Computed values

HSE06 on r²SCAN geometries gives an H atom (of a hydroxyl; nearest O at 0.976 and 1.93 Å; its O has In at 2.22 Å (which has 6 O), In at 2.25 Å (6 O), Zn at 2.32 Å (5 O)) at interstitial H (charge +1; as a hydroxyl; nearest metals Zn at 2.3 Å, In at 2.7 Å, In at 2.7 Å, In at 2.8 Å and Zn at 3.0 Å) in melt-quenched amorphous InGaZnO$_{4}$ (quench rate 3 K/ps) (remark: such values missed their lab check, which had only other elements; a learned potential made the glass) a nuclear quadrupole coupling constant C_Q of ²H of 0.268 MHz and a η (EFG) of 0.01. rev-vdW-DF2 gives HCOO adsorbed on Mo(110) precovered with 10.7 O per nm² (1.12 nm² cell) (remark: this method missed its lab check on clean surfaces; the layer has a lower arrangement that the search missed) a formation energy w.r.t. H$_{2}$O(g) + CH$_{4}$(g) + H$_{2}$(g) of 0.23 eV and a change in adsorbate binding energy from the clean surface (positive = weakened, negative = strengthened) of 0.38 eV. B2GP-PLYP-D3(BJ)//ωB97X-D3(BJ) gives the gas-phase dissociative ionization e⁻ + B(allyl)Me2 → BMe2 + allyl⁺ + 2 e⁻ (remark: not checked against measurements) a thermochemical threshold E$_{th}$(0 K) of 11.65 eV. HSE06 + Boltzmann transport with a constant mean free path gives AuPb$_{2}$ intermetallic in I4/mcm, tetragonal (r2SCAN structure) (remark: the same calculation in r2SCAN missed its lab check) a single-band carrier concentration at 295 K from the absolute value of the mean R$_{H}$ of 12.9 ×10²² cm⁻³ and a Hall-effect mobility at 295 K per nm of carrier mean free path of 0.322 cm2/V·s. PBEsol ΔSCF on r²SCAN+rVV10 geometries predicts that a surface Ru atom (bonded to 9 Ru, and to Al of the adsorbate; level with the adsorbate-free surface's top heavy atom; one of 2 alike) beside reacted AlMe2(OiPr) (split into C4H10AlO (on Ru) and CH3 (on Ru)) on clean Ru(0001) (coverage 0.99 per nm²) (remark: its lab check passed, but had no case like this; other products may be lower) has a binding energy of the Ru 3d5/2 photoemission line (zero at the Fermi level, calibrated using one measured line) of 279.56 eV and a Ru 3d5/2 BE shift from the substrate signal of -0.43 eV. PBEsol predicts that a 3-atom Rh cluster on bare β-Mo$_{2}$N(001) (lowest flat-lying form) has a r$_{min}$(Rh-Rh) within the cluster of 2.63 angstrom, a nearest-neighbour distance to surface N of 1.90 angstrom, a net Bader charge of the cluster of -1.25 e, a sum of the Hirshfeld spin moments of the cluster atoms of 0.0 Bohr magnetons and a cluster adhesion energy referenced to the unrelaxed gas-phase cluster in its supported shape (positive means bound) of 12.31 eV. CCSD(T)//PBE0-D3(BJ) gives the gas-phase reaction Cu(hfac)(vtms) → Cu(vtms) + hfac (hfac: hexafluoroacetylacetonate, vtms: vinyltrimethylsilane, SiC5H12) (remark: not checked against measurements) a molar reaction enthalpy at 298 K of 522.6 kJ mol⁻¹. ωB97M-V//r²SCAN+rVV10 gives HNEtMe adsorbed on fluorinated α-Al2O3(0001), with 15.3 bridging F per nm² (coverage 0.73 per nm², intact) (remark: not checked against measurements) an adsorption energy, negative when adsorption is favourable of -0.42 eV. DD-r²SCAN + one-dimensional multiphonon theory with HSE06 coupling predicts that Ir$_{\mathrm{i}}$ in alpha-gallium mononitride (net spin 1 μB at charge +2 and 0 μB at charge +1) (remark: one charge is never the lowest (negative U); other routes probably dominate; depends on where the coupling is taken; such values missed their lab check badly, and real capture can be far faster) has a direct non-radiative multiphonon capture cross-section for holes at 300 K, defect initially in charge state +1 of 9.8e-21 cm². r²SCAN + T-matrix and Boltzmann transport gives C on Ga's site in zinc-blende GaAs in F-43m (charge +1, no free-carrier scattering) (remark: this method missed its lab check on dopants that give free carriers; the defect's scattering is probably a little low) a lattice thermal conductivity at 300 K for a defect concentration of 1 × 10¹⁷ cm⁻³ of 42.5 W m⁻¹ K⁻¹, a lattice thermal conductivity at 300 K for a defect concentration of 1 × 10¹⁸ cm⁻³ of 42.3 W m⁻¹ K⁻¹, a κ$_{L}$ at 300 K with 1 × 10¹⁹ defects/cm³ of 40.1 W m⁻¹ K⁻¹, a phonon thermal conductivity at 300 K and a defect density of 1 × 10²⁰ cm⁻³ of 29.8 W m⁻¹ K⁻¹ and a lattice thermal conductivity κ$_{L}$ (300 K, 1e21 defects/cm³) of 15.1 W m⁻¹ K⁻¹. r2SCAN gives fcc Cu(111) with one adsorbed Si atom per cell (89 Å² surface cell) a mean interatomic distance of bonded Cu–Si pairs linking added atoms and substrate of 2.27 angstrom. RPBE + defect scattering theory gives chlorine on a lattice site in cubic Ir in Fm-3m a residual resistivity per atomic percent in the dilute limit of 5.17 μΩ cm per at.%. PBE0-D3(BJ)//ωB97X-D3(BJ) predicts that the gas-phase dissociative ionization e⁻ + SnF4(PMe3) → SnF4⁺ + PMe3 + 2 e⁻ (remark: not checked against measurements) has a thermochemical threshold E$_{th}$(0 K) of 15.34 eV. HSE06 at r²SCAN's lattice gives O on C's site next to Ti on Si's site in 4H-SiC in P63mc (4H polytype, charge 0, Cs symmetry) (remark: the ground state's spin is unsure) an average distance between the defect O atom and 2 neighboring Si atoms of 1.694 angstrom. PBEsol predicts that HfO$_{2}$, tetragonal, S.G. P42/nmc (clamped to the polar phase's (111) plane at -1% biaxial strain, in its own lowest orientation) (remark: the same calculation in r2SCAN+rVV10 missed its lab check; functionals disagree widely) has a mean strain-clamped static permittivity, electronic plus ionic of 166.6, a zero-frequency out-of-plane permittivity, strain-clamped, with the fourfold axis roughly 55° from the film normal of 300.3, a smallest principal value of ε$_{r}$^S (static) of 17.9, an intermediate principal static κ at fixed strain of 61.0 and a largest principal low-frequency dielectric constant, clamped (fixed strain) of 420.9. r²SCAN+rVV10 gives the reaction O(surface) + Cl2(g) → 2 Cl(surface) + 1/2 O2(g) on m-ZrO$_{2}$($\bar{1}$11), clean before modification, with 1.5 O nm⁻² converted to 2 Cl each (1.33 nm² cell) (remark: not checked against measurements) a cumulative average reaction energy up to this coverage, starting from zero of -1.78 eV. RPBE//rev-vdW-DF2 gives the reaction Ni(iPr-amd)* + H* → Ni* + HiPr-amd* on Ni/Si-terminated NiSi(111) (HiPr-amd: N,N'-diisopropylacetamidine, iPr-amd: N,N'-diisopropylacetamidinate) (remark: no saddle was found on the path) an energy of the highest point on the proposed path relative to the reactants adsorbed separately of 1.67 eV. optB88-vdW//rev-vdW-DF2 gives HCHO on Si-terminated C54-TiSi$_{2}$(111) (remark: the same calculation in rev-vdW-DF2 missed its lab check) a surface binding energy of the adsorbate, E$_{b}$ (negative if bound) of -1.53 eV and a formation energy w.r.t. CH$_{4}$(g) + H$_{2}$O(g) + H$_{2}$(g) of 0.73 eV. r²SCAN+rVV10 gives the reaction BCl3(g) + H* → BCl2* + HCl(g) (exchange with a surface group; the two bonds swap partners) at a surface Ge atom on (110) face of germanium capped with hydrogen atoms (1.36 nm² cell) (remark: not checked against measurements) a barrier height referenced to the adsorbed state of 1.69 eV, a TS energy vs. separated reactants of 1.41 eV, an E$_{a}$,rev (from adsorbed products) of 0.82 eV and an effective energy barrier including the desorption step (largest climb from any state to any later state) of 1.69 eV. r²SCAN-D4/SMD//B3LYP-D4 with no outer waters predicts that the aqueous conversion of [NbOCl2(OH)(H2O)2] (distorted octahedral, singlet) to [NbOCl2(OH)(H2O)] (square pyramidal, singlet) (balanced by liquid water) (remark: not checked against measurements) has a standard free energy change ΔG° at 25 °C of 19.8 kJ mol⁻¹. r2SCAN predicts that an O atom (bonded to 1 In, 1 Ga and 1 Zn; 3.36 Å from the defect) at an O vacancy (charge +2; the missing O was bonded to 2 In and 1 Ga; nearest metals Ga at 2.0 Å, Ga at 2.4 Å, In at 2.4 Å, In at 3.0 Å and Ga at 3.0 Å) in amorphous In-Ga-Zn-O (In:Ga:Zn = 1:3:2) (remark: such values missed their lab check; a learned potential made the glass; includes a lasting rearrangement of the glass) has a NQCC C_Q for ¹⁷O of 5.69 MHz and a η (EFG) of 0.37. r2SCAN gives an O atom (bonded to 3 In and 1 Zn; 2.61 Å from the defect) at an O vacancy (charge 0; the missing O was bonded to 3 In and 1 Zn; nearest metals In at 1.7 Å, Zn at 1.8 Å, In at 2.2 Å, In at 3.0 Å and In at 3.3 Å) in amorphous oxide of In and Zn in the atomic ratio 2:1 (remark: not checked against measurements; a learned potential made the glass; it may ionize in a larger cell; with the core hole its sign may differ) an initial-state O 1s core-level binding energy shift relative to the O average in the defect-free film of 0.54 eV and a change in the atom's initial-state O 1s binding energy on introducing the defect of 0.14 eV. rev-vdW-DF2 gives substitutional Mo at the Ti site 4.0 Å below the Al-terminated Al$_{3}$Ti(110) surface a vertical position of Mo above the clean surface's outermost atoms of -4.05 angstrom, an off-site displacement of Mo of 0.02 angstrom, a shortest Mo–Al distance of 2.67 angstrom, a Mo Bader charge of -1.44 e and a largest host-lattice atomic displacement u$_{max}$ of 0.08 angstrom. r²SCAN+rVV10//rev-vdW-DF2 gives NH3 adsorbed on Al/Ir-terminated IrAl(110) (remark: the same calculation in rev-vdW-DF2 missed its lab check on binding energies) a harmonic-oscillator adsorption free energy at 10 Pa, 200 °C of 0.04 eV, a harmonic-oscillator adsorption free energy at 10 Pa, 300 °C of 0.26 eV and a harmonic-oscillator adsorption free energy at 10 Pa, 400 °C of 0.48 eV. transition-state theory on ωB97M-V//r²SCAN+rVV10 predicts that the reaction F* + aniline → NHPh* + HF on a-Si$_{3}$N$_{4}$ with 4.3 F/nm² and 4.3 NH/nm² (1.16 nm² cell, gas at 10 Pa) (remark: r2SCAN+rVV10 missed its lab check on sticking probabilities; its edge-sharing tetrahedra may be unusually reactive; one patch of a glass that a learned potential made; the slab has a lower form; with estimated vibrations) has a log₁₀ of the net reaction rate per surface site (s⁻¹) at 150 °C, side reactions ignored of -9.2, a log₁₀ of the net reaction rate per surface site (s⁻¹) at 250 °C, side reactions ignored of -7.7, a log₁₀ of the net reaction rate per surface site (s⁻¹) at 350 °C, side reactions ignored of -6.7 and a log₁₀ of the net reaction rate per surface site (s⁻¹) at 450 °C, side reactions ignored of -5.9. PBEsol gives polar orthorhombic (Pca21) Hf0.5Zr0.5O2 with Sr on 3.12% of the cation sites and compensating vacancies on 1.56% of the O sites ((111) film at 0% biaxial strain, one quasi-random Zr16Hf15SrO63 cell, single domain, axis 1 the long one and 3 along the polarization as counted from fluorite) (remark: not checked against measurements) a d33,f (clamped film, out-of-plane) of -2.52 pm/V. PBEsol predicts that O diffusion along the Σ9 (221)[1-10] symmetric tilt grain boundary in fcc Rh (remark: the same calculation in r2SCAN missed its lab check) has an Arrhenius activation energy for diffusion along [1$\bar{1}$0], including any point-defect formation term of 0.18 eV, an Arrhenius activation energy for diffusion along [11$\bar{4}$], including any point-defect formation term of 1.74 eV, a change in diffusion activation energy from bulk to boundary (direction of lowest activation energy) of -1.30 eV and a Q$_{gb}$,min − Q$_{bulk}$ + E$_{seg}$ of -2.54 eV. HSE06 gives an As atom (bonded to 1 Al at 2.47 Å, 1 As at 2.55 Å, 1 Ga at 2.55 Å and 1 In at 2.75 Å; 2.5 Å from the defect's centre; 1.1 Å into the In0.5Ga0.5As from the interface) at an As dangling bond (backed by one Al, one Ga and one In) (charge +1; 0.9 Å into the In0.5Ga0.5As from the interface) in a stack of Al$_{2}$O$_{3}$ on In$_{0.5}$Ga$_{0.5}$As(001) (As-term.) (remark: one small model of the interface; the alloy is an ordered stand-in; atoms move off their sites; the defect has rebonded away from its first site) a net charge on As from ground-state IAO population analysis of -0.14 e. PBEsol predicts that wurtzite Al0.67Sc0.33N with Ti on 6.25% of the cation sites and compensating vacancies on 2.08% of the cation sites (stress-free, one quasi-random Al28Sc16Ti3N48 cell, single domain) (remark: not checked against measurements) has a stiffness tensor element c$_{11}$ of 284 GPa, a stiffness tensor element c$_{12}$ of 160 GPa, a stiffness tensor element c$_{13}$ of 134 GPa, a stiffness tensor element c$_{33}$ of 142 GPa and a stiffness tensor element c$_{44}$ of 110 GPa. r²SCAN-D4//PBE0-D3(BJ) gives the gas-phase reaction SiH3(NEt2) + HF → SiH3F + HNEt2 (remark: not checked against measurements; the barrier from the reactants' complex may be much higher) a ΔH‡ (298 K), one step, relative to separated reactants of -6.0 kJ mol⁻¹. HSE06 gives Zn on In's site in InAl7N8 in Cm (an ordered alloy) (remark: a charge may not be stable; a lower state may be missing; a further charge may be stable; not checked against measurements) a highest thermodynamically stable charge state of 1 e and a lowest stable net charge of -1 e. r²SCAN+rVV10 predicts that an NbOI2-type monolayer of NbOCl2 (relaxed from a polar start) has a lattice constant along the metal-oxygen chain axis of 3.866 Å, a lattice constant along the halogen-bridged axis of 6.680 Å and a metal dimerization (long minus short metal-metal distance across the halogen bridges) of 0.826 Å.